HSE06 ΔSCF predicts that an O atom (bonded to 3 Si at 1.79 to 1.85 Å; 4.3 Å from the defect's centre; 4.5 Å into the amorphous SiO2 from the interface) at an O vacancy (charge +2; 5.5 Å into the amorphous SiO2 from the interface) in a stack of SiO2 on GaN(1-100) (remark: atoms' shifts narrowly missed their lab check; one small model of the interface) has a core-level O 1s binding-energy shift (relative to the same atom without the defect) of 3.19 eV.
r2SCAN on HSE06 geometries gives the Ge$_{\mathrm{Zr}}$-Ge$_{\mathrm{Zr}}$ associate in monoclinic zirconia in P2$_{1}$/c, monoclinic (charge -1, spin 1/2, about C1 symmetry, nucleus: O with 3 Zr at 2.13 to 2.18 Å, 2.54 Å from the atom with the most spin) (remark: this charge is never the stable one) a quadrupole coupling eQVzz/h of ¹⁷O of -0.67 MHz and a net spin on the atom (in its Voronoi cell) of 0.095 electrons.
binary-encounter-Bethe (BEB) theory on G0W0 levels//ωB97X-D3(BJ) predicts that gaseous FeF2(CO)3 (name: tricarbonyldifluoroiron) (remark: not checked against measurements) has a peak total electron-impact ionization cross section of 14.8 Å² and an electron energy at the peak of the ionization cross section of 106 eV.
ωB97X-D3(BJ) gives the reactant complex of the gas-phase protolysis TiBr4 + CH3CH2OH → Ti(CH3CH2O)Br3 + HBr (singlet) an entropy at 298 K and 1 bar relative to the separated reactants of -146.9 J/(mol K) and a total Hirshfeld charge on the first reactant's atoms of -0.21 e.
r2SCAN with half a core hole gives an O atom (neighbours Ga at 1.86 Å (which has 4 O), Ga at 1.90 Å (4 O), Zn at 2.03 Å (4 O), Zn at 2.27 Å (4 O)) in a-InGaZnO$_{4}$ (low density, 5.24 g/cc) (defect-free, melt-quenched sample 7, broadened by 1 eV, energy scale aligned to the experimental peak of ZnO) (remark: such values missed their lab check; a learned potential made the glass) an onset of the O K-edge absorption (where the cross-section reaches 0.25 Mb) of 533.19 eV, a centroid of the O K-edge absorption (over 528 to 548 eV) of 539.09 eV, a peak energy of the O K-edge absorption (1st of 3 peaks) of 535.5 eV, a peak energy of the O K-edge absorption (2nd of 3 peaks) of 538.2 eV and a peak energy of the O K-edge absorption (3rd of 3 peaks) of 546.1 eV.
HSE06 on r2SCAN+rVV10 geometries predicts that polar orthorhombic Hf$_{0.5}$Zr$_{0.5}$O$_{2}$ (space group 29) with cation-site Er at 6.25% and compensating O vacancies on 1.56% of the O sublattice ((001) thin film, +2% epitaxial strain, one Hf$_{15}$Zr$_{15}$Er$_{2}$O$_{63}$ SQS supercell, lowest unconstrained path found for ferroelectric switching of 32 f.u.) (remark: not checked against measurements; the path passes a structure below both polar states; may be too low; its saddle is one of uniform reversal) has a switching barrier of 5.5 meV per formula unit.
DD-r2SCAN gives the F$_{\mathrm{O}}$-Hf$_{\mathrm{Al}}$ associate in alpha-alumina in R$\bar{3}$c, rhombohedral (lowest-energy structure taken separately for each charge) (remark: the supercell may bias an open shell's anisotropy; not checked against measurements) a slope of the formation energy with tensile biaxial strain in the (001) plane (charge -1, Fermi level at the valence band top) of -548 meV/%, a slope of the formation energy with tensile strain under uniaxial stress along [100] (charge -1, Fermi level at the valence band top, minimum over orientations) of -233 meV/% and a slope of the formation energy with tensile strain under uniaxial stress along [100] (charge -1, Fermi level at the valence band top, maximum over orientations) of -126 meV/%.
HSE06-D3(BJ) on r2SCAN+rVV10 geometries predicts that a HfSSe (Se-Hf-S from the bottom) on HfS$_{2}$ bilayer as its top layer slides from the AbC AcB into the AbC BaC stacking (sites labeled bottom to top, uppercase for anions and lowercase for cations, strained to the same lattice parameter) (remark: not checked against measurements) has a change in the electrostatic potential step (vacuum above minus below) of -77.4 mV and a switchable 2D polarization (half the magnitude of the change in the vertical dipole per area) of 0.343 pC/m.
transition-state theory with Eckart tunneling on ωB97M-V//ωB97X-D3(BJ) predicts that SnCl$_{2}$ + GeH$_{3}$ → SnCl + GeH$_{3}$Cl (abstraction, gas phase) (remark: overstated, as the saddle lies below the reactants) has a log10 of the rate constant in cm³ molecule⁻¹ s⁻¹ (100 °C, high-pressure limit) of -13.3, a log10 of the rate constant in cm³ molecule⁻¹ s⁻¹ (200 °C, high-pressure limit) of -13.3, a log10 of the rate constant in cm³ molecule⁻¹ s⁻¹ (300 °C, high-pressure limit) of -13.3 and a log10 of the rate constant in cm³ molecule⁻¹ s⁻¹ (400 °C, high-pressure limit) of -13.3.
ωB97M-V/SMD//B3LYP-D4 with no outer waters predicts that the uncharged aqueous species [Cd(H$_{3}$SiO$_{4}$)(OH)(H$_{2}$O)$_{4}$] (distorted octahedral, singlet, ligand bound by 1 O, protonated at O ×3; ligand, in any protonation state: silicate) has a Wiberg bond order from Cd to the ligand's O of 0.12, a Wiberg bond order from Cd to hydroxide of 0.21, a lowest Wiberg bond order from Cd to water of 0.06 and a highest Wiberg bond order from Cd to water of 0.10.
HSE06 on r2SCAN geometries predicts that GaP (F-43m) with Cd replacing 3.12% of the Ga atoms (7.7×10²⁰ cm⁻³) (periodic dopants in the neutral charge state, lattice vectors of the r2SCAN-relaxed undoped host, spin-orbit effects omitted) (remark: not checked against measurements) has a dopant scattering potential for holes (rms matrix element times cell volume, between states 0.58 Å⁻¹ apart and 0.27 eV from the band edge) of 84 eV Å³.
r2SCAN+rVV10 predicts that a freestanding Hf$_{0.5}$Zr$_{0.5}$O$_{2}$ membrane with (101) faces and 5 cation layers, derived from the tetragonal P42/nmc polymorph (indices defined for lattice constants 3.6, 3.6, 5.2 Å, hafnium and zirconium occupying alternate planes, double-sided adsorption with 5 H$_{2}$O per side in a 45 Å² cell) (remark: not checked against measurements; it may have no barrier to the lower form; some molecules are loosely bound and turn easily; sensitive to the arrangement of H; only metastable) has a magnitude of the difference between its faces' vacuum levels of 0.89 eV.
HISS gives a gallium dangling bond back-bonded to three arsenic atoms near the interface of Al$_{2}$O$_{3}$ with the (110) surface of In$_{0.5}$Ga$_{0.5}$As (1.2 Å into the In0.5Ga0.5As from interface 1, the upper (110) face of In0.5Ga0.5As against Al2O3, total charge 0, reaction: Ga• + H2O → Ga-OH + H) (remark: one path at one site in one model; the released atom ends up bonded, not free; a carrier stays in the bands, so the reacting atoms have another charge; not checked against measurements) a forward barrier of 0.34 eV, a reverse barrier of 1.27 eV and a reaction energy (final less initial state) of -0.93 eV.
HSE06-D3(BJ)//r2SCAN+rVV10 predicts that the reaction InCH3(g) → InCH3* (adsorption of a growth species) on GaSb(110) surface without adsorbates (in-plane supercell area 1.58 nm²) (remark: not checked against measurements) has an adsorption energy (negative if bound) of -1.95 eV.
RPBE//rev-vdW-DF2 gives OH on Al/Cu-terminated η2-CuAl(001) (axis setting b < c < a) (remark: the same calculation in rev-vdW-DF2 missed its lab check) a formation energy (against H2O(g) and H2(g)) of -1.07 eV.
DFT-r2SCAN predicts that an O atom (bonded to 3 Ga; 3.63 Å from the defect) at interstitial H (charge -1; as a hydroxyl; nearest metals Ga at 2.5 Å, Ga at 2.5 Å, Ga at 2.6 Å, Ga at 2.6 Å and Ga at 3.0 Å) in amorphous indium gallium oxide with an atomic In:Ga ratio of 1:5 (remark: not checked against measurements; a learned potential made the glass; metals trap two of the electrons, and in HSE06 such forms are almost never as stable as charge +1; without the cell's charged background, about 0.2 eV higher per unit of positive charge; with the core hole its sign may differ) has an initial-state O 1s binding-energy shift (relative to its element's mean in the defect-free film) of -0.38 eV and an initial-state O 1s binding-energy shift (relative to the same atom without the defect) of -0.26 eV.